Computed values

[DFT (PBEsol)] Mg1 S1 Se3 Zn3 (space group P3m1, No. 156): ΔHf = -0.82 eV per atom